First-principles data

- Tl2SiSe3 (#2): r2SCAN+rVV10 volume per atom 28.5 Å³/atom
- α-Cs2MoO4: r2SCAN εs 7.3